Calculated properties

crystal & space group & method & product of resistivity and electron mean free path along the least favourable axis [×10⁻¹⁶ Ω m²] \\
\hline
orthorhombic TaNbPt & Fmm2, no. 42 & r²SCAN & 12.7 \\
AlBC & P-6m2 & r²SCAN & 32.5 \\
hexagonal SrRh$_{6}$Ge$_{3}$Si & P$\bar{6}$m2, no. 187 & r²SCAN & 21.8 \\
YPd5Ga2 & Immm & r²SCAN & 21.7 \\